First-principles data

compound & system & method & remark & result \\
\hline
amorphous In-Ga-Zn oxide (In:Ga:Zn = 1:1:4) & Zn atom (bonded to 4 O; 3.57 Å from the defect) at an O vacancy holding one H (charge -1; as H on metal; the missing O was bonded to 1 In, 1 Ga and 1 Zn; nearest metals Ga at 2.0 Å, In at 2.1 Å, Zn at 2.4 Å, In at 3.2 Å and Zn at 3.5 Å) & LAK on r²SCAN geometries & such values missed their lab check; a learned potential made the glass; it may ionize in a larger cell; metals trap two of the electrons, and in HSE06 such forms are almost never as stable as charge +1 & zinc-67 quadrupolar coupling C_Q -9.5 MHz \\
a-In–Ga–Zn–O with cation ratio In:Ga:Zn = 2:2:1 & Zn atom (bonded to 4 O at 1.94 to 2.12 Å), defect-free, quenched sample 2 & LAK on r²SCAN geometries & such values missed their lab check; a learned potential made the glass & zinc-67 quadrupolar coupling C_Q -17.9 MHz \\
amorphous indium-zinc oxide (1:2 In:Zn) & Zn atom (bonded to 5 O; to 4 O without the defect; 3.27 Å from the defect) at interstitial H (charge -1; as H on metal; nearest metals Zn at 1.6 Å, In at 2.3 Å, In at 2.5 Å, Zn at 2.8 Å and In at 3.1 Å) & r2SCAN meta-GGA & such values missed their lab check; a learned potential made the glass; the structure isn't a minimum in HSE06; usually not the lowest form at this charge; includes a lasting rearrangement of the glass & zinc-67 quadrupolar coupling C_Q 11.5 MHz; electric-field-gradient (EFG) asymmetry η 0.79 \\
amorphous Ga-Zn oxide (Ga:Zn = 2:1) & Zn atom (neighbours O at 1.91, 1.93, 2.06 and 2.11 Å; nearest metal Zn at 2.74 Å; 3.86 Å from the defect) at an O vacancy (charge +2; the missing O was bonded to 1 Ga and 2 Zn; nearest metals Ga at 1.9 Å, Zn at 2.9 Å, Ga at 2.9 Å, Zn at 3.0 Å and Zn at 3.1 Å) & r2SCAN meta-GGA & such values missed their lab check; a learned potential made the glass & zinc-67 quadrupolar coupling C_Q -24.3 MHz; electric-field-gradient (EFG) asymmetry η 0.41 \\
a-In–Ga–Zn–O with cation ratio In:Ga:Zn = 1:1:2 & Zn atom (bonded to 3 O at 1.84 to 2.03 Å), defect-free, quenched sample 1 & r²SCAN with semicore states & such values missed their lab check; a learned potential made the glass; the sign means little, as η is near 1 & zinc-67 quadrupolar coupling C_Q 48.8 MHz \\
a-In–Ga–Zn–O with cation ratio In:Ga:Zn = 2:1:1 & Zn atom (bonded to 4 O; 2.98 Å from the defect) at an O vacancy holding one H (charge +1; as H on metal; the missing O was bonded to 2 In and 1 Ga; nearest metals In at 2.1 Å, In at 2.4 Å, Zn at 2.6 Å, Ga at 2.7 Å and Zn at 3.1 Å) & HSE06 on r²SCAN geometries & such values missed their lab check; a learned potential made the glass & zinc-67 quadrupolar coupling C_Q 26.3 MHz \\
amorphous indium-zinc oxide (1:5 In:Zn) & Zn atom (bonded to 4 O; to 5 O without the defect; 2.41 Å from the defect) at an O vacancy (charge +2; the missing O was bonded to 4 Zn; nearest metals Zn at 2.0 Å, Zn at 2.4 Å, Zn at 2.4 Å, Zn at 2.5 Å and Zn at 3.2 Å) & LAK on r²SCAN geometries & such values missed their lab check; a learned potential made the glass; includes a lasting rearrangement of the glass & zinc-67 quadrupolar coupling C_Q 23.0 MHz \\
a-In–Ga–Zn–O with cation ratio In:Ga:Zn = 1:3:2 & Zn atom (bonded to 4 O; to 3 O without the defect; 3.06 Å from the defect) at an O vacancy (charge 0; the missing O was bonded to 3 In and 1 Ga; nearest metals Ga at 1.7 Å, In at 2.2 Å, In at 2.5 Å, In at 2.6 Å and Zn at 3.1 Å) & HSE06 on r²SCAN geometries & such values missed their lab check; a learned potential made the glass & zinc-67 quadrupolar coupling C_Q 21.4 MHz \\